At the PBEsol level, the NbOI2-type NbOFCl monolayer with Cl-bridged metal dimers (Cl and F alternating on the bridges) (relaxed from a polar start) (remark: not checked against measurements; another form is lower than the polar one) shows a lattice constant along the M–O chain axis of 3.858 Å, a lattice parameter along the halide-bridged direction of 6.225 Å, a vertical centre-to-centre distance between the highest and lowest atoms of 3.85 Å, a metal dimerisation, long minus short metal-metal distance across the halogen bridges of 0.393 Å, a 2D polarization (in-plane) of 140 pC/m and a cation effective charge over the full polar displacement of 10.2 e.